First-principles data

When a Ga atom (bonded to 4 O; 3.34 Å from the defect) at interstitial H (charge +1; as a hydroxyl; nearest metals Ga at 2.4 Å, In at 2.7 Å, In at 2.8 Å, Ga at 3.1 Å and Ga at 3.3 Å) in amorphous ternary oxide containing indium and gallium in a mole ratio of 1 to 1 is calculated with r2SCAN (remark: such values missed their lab check; a learned potential made the glass; the sign means little, as η is near 1), the C_Q(⁷¹Ga) is -3.9 MHz and the EFG asymmetry parameter η is 0.91.
When Mg$_\text{Be}$ in wurtzite beryllia in No. 186 (-2 charge state, 1 × 10²⁰ defects per cm³, excluding phonon scattering by free carriers) is calculated with r²SCAN + T-matrix and Boltzmann transport (remark: this method missed its lab check on dopants that give free carriers), the mean phonon-defect scattering rate at 3 THz (mass perturbation only) is 0.16 ns⁻¹, the mean phonon-defect scattering rate at 4 THz (mass perturbation only) is 0.56 ns⁻¹, the mean phonon-defect scattering rate at 6 THz (mass perturbation only) is 4.3 ns⁻¹, the mean phonon-defect scattering rate at 8 THz (mass perturbation only) is 27 ns⁻¹, the mean phonon-defect scattering rate at 12 THz (mass perturbation only) is 46 ns⁻¹ and the mean phonon-defect scattering rate at 16 THz (mass perturbation only) is 71 ns⁻¹.
We ran RPBE//rev-vdW-DF2 on Zn(C$_2$H$_5$)$_2$F/W(110) (remark: the same calculation in rev-vdW-DF2 missed its lab check; an adsorbate has partly split; some starts fell apart, so it may be short-lived) and found that its ΔE$_f$ [Zn(s), CH$_4$(g), HF(g), H$_2$(g) reference] is 2.54 eV.
We ran rev-vdW-DF2 on CH$_3$O* → HCHO* + H* on the Al-terminated RuAl(100) surface (remark: this method missed its lab check; a structure isn't fully relaxed) and found that its activation energy from the adsorbed reactant is 1.46 eV.
When a single Hf_Al defect 1.1 Å beneath the Al-terminated Al$_3$Ta(110) surface is calculated with RPBE on rescaled rev-vdW-DF2 geometries (remark: the same calculation in rev-vdW-DF2 missed its lab check on pure metals), the ΔE$_{sub}$ (Hf from Hf(s), Al to Al(s)) is 0.63 eV and the impurity segregation energy, E(this site) − E(same site type 4.0 Å deep) is -0.02 eV.
When the reaction Ti(N(CH3)2)2(CH3)Cl* → Ti(N(CH3)2)2Cl* + CH3* on Al-terminated Al3Ti(110) is calculated with RPBE//rev-vdW-DF2 (remark: this method puts whole depositions too far uphill), the reaction energy relative to isolated adsorbed species, without coadsorbate interactions is -0.48 eV.
When an O atom (bonded to 2 In, 1 Ga and 1 Zn; 3.91 Å from the defect) at interstitial H (charge +1; as a hydroxyl; nearest metals In at 2.6 Å, In at 2.6 Å, In at 3.0 Å, Ga at 3.0 Å and Zn at 3.3 Å) in amorphous InGaZnO4 of low density (4.75 g/cm³) is calculated with r2SCAN (remark: such values missed their lab check; a learned potential made the glass), the ¹⁷O C_Q is -2.94 MHz and the EFG asymmetry parameter η is 0.69.
We ran scalar-relativistic ωB97M-V on an isolated system of one neutral potassium atom and one neutral manganese atom (lowest state found, E(AB) − E(A) − E(B)) (remark: not checked against measurements) and found that its interaction energy ΔE$_{int}$ at 1.1 Å is 48.61 eV, its interaction energy ΔE$_{int}$ at 1.2 Å is 32.73 eV, its interaction energy ΔE$_{int}$ at 1.3 Å is 22.26 eV, its interaction energy ΔE$_{int}$ at 1.4 Å is 15.36 eV, its interaction energy ΔE$_{int}$ at 1.5 Å is 10.89 eV and its interaction energy ΔE$_{int}$ at 1.6 Å is 8.032 eV.
We ran HSE06 on wurtzite AlN with 8.33% La on the cation sublattice (unstressed single-domain crystal, disorder represented by a single Al$_{44}$La$_4$N$_{48}$ quasirandom cell) (remark: not checked against measurements) and found that its piezoelectric tensor component e$_{33}$ is 1.52 C m⁻², its piezoelectric tensor component e$_{31}$ is -0.59 C m⁻², its piezoelectric tensor component e$_{15}$ is -0.43 C m⁻² and its e$_{31}$,f is -1.09 C m⁻².
When a single Ru adatom on Cu(111) is calculated with transition-state theory on RPBE with r²SCAN+rVV10's prefactor (remark: the same calculation in r2SCAN+rVV10 missed its lab check on barriers; only a scale, as the barrier is under 3 kT), the rate constant k$_{hop}$(25 °C) per path, easiest direction is 1.1e+12 s⁻¹, the rate constant k$_{hop}$(100 °C) per path, easiest direction is 1.2e+12 s⁻¹, the rate constant k$_{hop}$(250 °C) per path, easiest direction is 1.4e+12 s⁻¹ and the rate constant k$_{hop}$(400 °C) per path, easiest direction is 1.4e+12 s⁻¹.
We ran harmonic transition-state theory on r²SCAN+rVV10//rev-vdW-DF2 on the reaction Ir(acac)3* + O* → Ir(acac)2* + CH3C(O)2CHC(CH3)O* on Ir(111) precovered with 5.0 O per nm² (1.61 nm² cell, acac: acetylacetonate) (remark: the same calculation in rev-vdW-DF2 missed its lab check on clean surfaces' barriers; the barrier may be too low, as DFT didn't follow the whole path; the path may rise further; only an estimate, as no saddle converged; may be too fast, as any rise to the separated fragments isn't counted) and found that its log₁₀(k$_1$/s⁻¹), forward step, per site with θ = 1 for each adsorbed reactant, T = 200 °C is -17.7, its log₁₀(k$_1$/s⁻¹), forward step, per site with θ = 1 for each adsorbed reactant, T = 300 °C is -12.3 and its log₁₀(k$_1$/s⁻¹), forward step, per site with θ = 1 for each adsorbed reactant, T = 400 °C is -8.5.
We ran ωB97M-V//ωB97X-D3(BJ) on the gas-phase dissociation Ir(iPr-amd)(CO)2⁻ → Ir(iPr-amd)(CO)⁻ + CO (iPr-amd: N,N'-diisopropylacetamidinato) (remark: not checked against measurements) and found that its ΔE of dissociation at 0 K is 1.64 eV.
When the gas-phase dissociation BCl2(NH3) → BCl2 + NH3 is calculated with PBE0-D3(BJ)//ωB97X-D3(BJ) (remark: not checked against measurements), the bond dissociation energy at 0 K is 1.17 eV.
We ran HSE06-D3//r²SCAN+rVV10 on adsorbed Cl atom on amorphous SiO$_2$ (4.1 OH/nm²) (coverage of 0.69 × 10¹⁴ cm⁻²) (remark: the same calculation in r2SCAN+rVV10 missed its lab check; one small patch, and a learned potential made the glass; the surface is metastable, as it has a lower form) and found that its ΔE$_{ads}$ (negative means binding) is -0.41 eV and its adsorption energy E$_{ads}$, with ½ E(Cl$_2$) as the adsorbate reference is 0.90 eV.
When an O atom (bonded to 4 Zr at 2.10 to 2.25 Å; 5.0 Å into the amorphous ZrO2 from the SiO2/ZrO2 interface nearest the channel's upper face) in a stack of ZrO$_2$ on SiO$_2$/Si(001) is calculated with PBEsol ΔSCF on HSE06 geometries (remark: atoms' shifts narrowly missed their lab check; one small model of the interface; a final state kept from drawing electrons into an empty level; includes this model's interface dipole), the ΔE$_B$(O 1s) relative to the average inside the amorphous SiO$_2$ on the upper channel face is -1.25 eV, the O 1s core-level shift in the initial-state approximation, relative to the average for atoms inside the amorphous SiO$_2$ covering the top face of the channel is 0.15 eV and the O 1s final-state shift vs. the mean peak position inside the a-SiO$_2$ on the channel's top face is -1.40 eV.
When the reaction F* + aniline → NHPh* + HF on fluorine-functionalized amorphous Al$_2$O$_3$ at a coverage of 7.2 F/nm² (1.11 nm² slab cell, gas phase at 10 Pa) is calculated with transition-state theory on rev-vdW-DF2//r²SCAN+rVV10 (remark: this method missed its lab check on sticking probabilities; one patch of a glass that a learned potential made; the slab has a lower form), the log10 of the reverse rate constant in s⁻¹ at 250 °C is 12.0 and the log10 of the reaction probability at 250 °C is -9.3.
We ran r²SCAN+rVV10 on rescaled rev-vdW-DF2 geometries on a single phosphorus atom substituted into the molybdenum lattice 0.7 Å beneath the (111) face (remark: the same calculation in rev-vdW-DF2 missed its lab check on pure metals) and found that its substitution energy of P for Mo (P referenced to gas-phase PH$_3$ minus 3/2 H$_2$, Mo to solid Mo) is -1.66 eV and its impurity segregation energy, E(this site) − E(same site type 5.2 Å deep) is -1.91 eV.
When S substituting for Si at the (110) twin boundary in MnP-type NiSi (2.94 solute atoms per nm²) is calculated with LAK + Landauer transport (remark: the same calculation in r2SCAN missed its lab check on pure metals' clean boundaries; may not be converged), the excess specific resistance relative to the clean boundary is 0.49 fΩ m², the RA is 1.68 fΩ m², the mean reflection coefficient for electrons is 50.1 % and the area-normalised Landauer conductance, G/A is 0.2991 ×10¹⁵ S/m².
When the Σ67 (337)[1-10] symmetric tilt grain boundary in fcc Rh is calculated with r²SCAN + Landauer transport (remark: this method missed its lab check; a lower structure may exist), the RA is 0.303 fΩ m², the mean reflection coefficient for electrons is 41.5 % and the area-normalised Landauer conductance, G/A is 1.371 ×10¹⁵ S/m².
We ran r²SCAN+rVV10 on layered hexagonal GaN doped with 8.33 cat% Sc, held flat (in-plane cell vectors of the wurtzite phase's (0001) plane scaled by -1% biaxial strain, one special quasi-random Ga$_{44}$Sc$_4$N$_{48}$ cell) (remark: not checked against measurements) and found that its lattice constant a is 3.173 Å and its cell parameter c is 5.151 Å.
We ran r²SCAN+rVV10 on the ligand transfer O* + NbCl5 → O-NbCl4* + Cl*, which hands Cl to a top Zn atom (originally bonded to 3 O) on wurtzite-type ZnO(10$\bar{1}$0), clean surface (lateral cell area of 1.34 nm²) (remark: not checked against measurements) and found that its E$_{ads}$ of the reactant prior to reaction (more negative = stronger binding) is -3.91 eV, its E(product) − E(separated reactants) is -4.06 eV and its reaction energy from the separated reactants to the product, at the best site found is -4.13 eV.
We ran r²SCAN+rVV10 on a free-standing (010) film of 6 cation layers cut from non-polar orthorhombic (Pbcn) Hf0.5Zr0.5O2 (indexed on a 4.9 × 5.7 × 5.2 Å cell, Hf and Zr in alternate planes, with 2 H2O taken up on each face per 26 Å² cell) (remark: not checked against measurements; it may have no barrier to the lower form; sensitive to the arrangement of H; only metastable) and found that its average bond length in cation layer 1 from the surface with the higher vacuum level is 2.085 Å, its average bond length in cation layer 2 from the surface with the higher vacuum level is 2.089 Å, its average bond length in cation layer 3 from the surface with the higher vacuum level is 2.089 Å, its average bond length in cation layer 4 from the surface with the higher vacuum level is 2.089 Å, its average bond length in cation layer 5 from the surface with the higher vacuum level is 2.088 Å and its average bond length in cation layer 6 from the surface with the higher vacuum level is 2.087 Å.
When C$_2$H$_5$* → C$_2$H$_4$* + H* on the Si-terminated CoSi$_2$(111) surface is calculated with optB88-vdW//rev-vdW-DF2 (remark: not checked against measurements), the reaction energy relative to isolated adsorbed species, without coadsorbate interactions is 0.68 eV.
We ran ωB97M-V/SMD//B3LYP-D4 on the aqueous cleavage of the Sn-O bond of Sn(CH3)(OH)2-OSn(OH)2CH3 (a cluster model of a tin-oxo resist) by H2PO4⁻ (plus 3 explicit H2O, etchant conc. 1 M, route beginning with attachment of the incoming group to the metal) (remark: this method missed its lab check; includes the metal's uptake of water; the metal may hold too few waters; forms with a further bridge, which can be much lower, were left out) and found that its reactant-complex free energy at 25 °C, referenced to the free reactants is -13.8 kJ mol⁻¹, its relative Gibbs energy of intermediate 1 (bond intact, new group other than H2O on the metal center, 25 °C, separated reactants = 0) is -43.8 kJ mol⁻¹, its free energy of intermediate 2, with the bond unbroken and a new non-aqua ligand on the metal centre, relative to the isolated reactants at 25 °C is -26.0 kJ mol⁻¹, its Gibbs energy ΔG of the Sn–O bond-breaking transition state TS3 at 25 °C referenced to infinitely separated reactants is -5.1 kJ mol⁻¹ and its Gibbs free energy change from the separated reactants to the product complex at 25 °C is -8.7 kJ mol⁻¹.